Compound & Symmetry & Case & Method & Remark & Midgap formation energy [eV] \\
\hline
Ca$_2$AgBiS$_4$ & Fmm2, orthorhombic & sulfur-site vacancy, site 8d at 0.24 0 0.71, in the growth that favours it most & r²SCAN with HSE06 band edges & further charges may be stable & 1.75 \\
ZnSe & - & substitutional zirconium impurity at the zinc site, in the growth that favours it most & r²SCAN with HSE06 band edges & further charges may be stable & 1.44 \\